With DFT (r2SCAN), we obtain for Ba4Sn3O10 [#139] (at T = 600 K) a 50% thermal conductivity accumulation frequency at 100 nm grain size of 81 cm-1 and a 90% thermal conductivity accumulation frequency at 100 nm grain size of 309 cm-1.
With r2SCAN+U, we obtain for FeGaTeO6 [P-31c] (at 300 K) a third-order force as a percentage of the second-order force for classical thermal displacements of 12, a four-phonon percentage of the total scattering rate of heat-carrying phonons of 3 and a coherences' conductivity κ_C as a percentage of total lattice thermal conductivity of 4.
Calculations on hole transport in In4SeS3 [#31] with HSE06 + spin-orbit coupling yield a maximum power factor per unit relaxation time (PF/τ) at 300 K of 15 ×10¹⁰ W/(m K² s), a maximum power factor per unit relaxation time (PF/τ) at 600 K of 24 ×10¹⁰ W/(m K² s) and a maximum power factor per unit relaxation time (PF/τ) at 900 K of 25 ×10¹⁰ W/(m K² s).
Calculations on β-HfNI (at T = 300 K) with r2SCAN+rVV10 yield a phonon frequency below which 50% of the heat is carried of 69 cm-1 and a phonon frequency below which 90% of the heat is carried of 124 cm-1.
Calculations on Rb2Ti(IO3)6 [#148] (at T = 600 K) with DFT (r2SCAN) yield an a-axis lattice thermal conductivity of 0.91 W/mK, a b-axis lattice thermal conductivity of 0.91 W/mK and a lattice thermal conductivity along [001] of 0.92 W/mK.
With DFT (r2SCAN), we obtain for Cu3Au-type ScIr3 a superconducting gap Δ of 1.2 meV, a relative variation of the superconducting energy gap Δ of 45 %, a London length λ_L of 42 nm, a superconducting coherence length of 42 nm, a Sommerfeld constant γ including the electron-phonon factor (1 + λ) of 21 mJ/(K² mol of formula units) and a N_↑(E_F) + N_↓(E_F) of 1.19 per eV per atom.
Calculations on WMoSe2S2 [P-3m1] with r2SCAN+rVV10 yield a spontaneous electric polarisation (P_s) of 0.0 μC cm⁻².
Calculations on Ti3InN [#63] with DFT (r2SCAN) yield a Ti RMS displacement per axis at 298 K of 0.067 Å, an In RMS displacement per axis at 298 K of 0.071 Å and a N RMS displacement per axis at 298 K of 0.068 Å.